DFT results

crystal  space group  case  functional  remark  result  experiment
CsCl-type MnPd  -  -  GGA-PBEsol  not the ground state; doubtful  ⟨v$_F$⟩ 4.861 10⁵ m/s  -
tetragonal WO$_2$Cl  P4/mmm  +1.6% biaxial strain in the (001) plane  DFT-LDA  -  ⟨v$_F$⟩ 6.540 10⁵ m/s; energy relative to the unstrained structure 14.66 meV/atom; average of the two in-plane principal stresses (tension taken as positive) 8.564 GPa  -
Sb  Pm-3m  -  GGA-PBE  -  ⟨v$_F$⟩ 16.12 10⁵ m/s  -
tetragonal Au$_2$In  I4/mmm  -  LAK  doubtful  ⟨v$_F$⟩ 12.87 10⁵ m/s  -
cubic TiTaRu$_2$  Fm-3m  -  r²SCAN  -  ⟨v$_F$⟩ 3.561 10⁵ m/s; Voigt–Reuss–Hill shear modulus 83.28 GPa; modulus of elasticity (Hill average) 224.9 GPa; C11 344.3 GPa; C12 203.9 GPa; C44 93.39 GPa  -
rhombohedral AuAlNCl  R3m  on the lattice of AgAlNCl  PBE+D3(BJ)  doubtful  ⟨v$_F$⟩ 2.037 10⁵ m/s  -
orthorhombic La$_2$CdPb  Amm2  -  GGA-PBE  -  ⟨v$_F$⟩ 1.826 10⁵ m/s  -
hexagonal MnTe (manganese(II) telluride)  P6$_3$/mmc  -  GGA-PBEsol  -  ⟨v$_F$⟩ 3.270 10⁵ m/s; largest local spin magnetic moment μ$_{spin}$ 3.746 μ_B  ordered moment 5 μB (NiAs type, for Mn)
rhombohedral LaZrBr$_2$  R3m  -  SCAN  -  ⟨v$_F$⟩ 1.023 10⁵ m/s  -
rhombohedral ZrSSe  R3m  -  TPSS  -  ⟨v$_F$⟩ 1.836 10⁵ m/s  -
rhombohedral MnAu  R-3m  -  GGA-PBE  not the ground state  ⟨v$_F$⟩ 7.068 10⁵ m/s; largest local spin magnetic moment μ$_{spin}$ 4.178 μ_B  MnAu (body-centred tetragonal, c/a < 1, P4/mmm): ordered moment 4.2 μB (for Mn)
Fe3Co  R-3m  -0.5% uniaxial strain along [11-20]  GGA-PBE  -  ⟨v$_F$⟩ 2.538 10⁵ m/s; largest local spin magnetic moment μ$_{spin}$ 1.677 μ_B; applied uniaxial stress (σ > 0 for tension) -1.329 GPa  -
hcp Mg  P63/mmc  at 4 GPa  r²SCAN  doubtful  ⟨v$_F$⟩ 9.114 10⁵ m/s  -
trigonal ZrTe$_2$ (zirconium ditelluride)  P-3m1  -  DFT-LDA  doubtful  ⟨v$_F$⟩ 5.326 10⁵ m/s  -
trigonal ZrMoN$_2$  P-3m1  -  DFT-LDA  doubtful  ⟨v$_F$⟩ 3.377 10⁵ m/s  -
orthorhombic Ag$_2$InSn  Cmmm  -  r²SCAN  -  ⟨v$_F$⟩ 11.97 10⁵ m/s  -
CoZnO2  P3m1  -  PW91  not the ground state  ⟨v$_F$⟩ 1.400 10⁵ m/s; spin polarization around the Fermi energy -46.66 %; largest local spin magnetic moment μ$_{spin}$ 2.332 μ_B  -
monoclinic Te (tellurium)  C2/m  -  LAK  -  ⟨v$_F$⟩ 5.561 10⁵ m/s  -
hcp zirconium  -  +3% biaxial strain in the (10-10) plane, other dimensions held  r²SCAN  doubtful  ⟨v$_F$⟩ 3.296 10⁵ m/s  -
hcp Ir  P63/mmc  +1% biaxial strain in the (0001) plane  LAK  doubtful  ⟨v$_F$⟩ 5.018 10⁵ m/s; energy relative to the unstrained structure 4.796 meV/atom  -
AuCu I  -  -  PBE+SOC  doubtful  ⟨v$_F$⟩ 9.208 10⁵ m/s  -
beta′-AgZn  Pm-3m  -  DFT-LDA  doubtful  ⟨v$_F$⟩ 14.27 10⁵ m/s  -
Cu3Au-type Pt$_3$Mn  -  on the lattice of Pt3Zn  GGA-PBE  doubtful  ⟨v$_F$⟩ 3.892 10⁵ m/s  -
EuAu2Sn  Fm-3m  -  GGA-PBEsol  -  ⟨v$_F$⟩ 3.241 10⁵ m/s; largest local spin magnetic moment μ$_{spin}$ 6.603 μ_B  -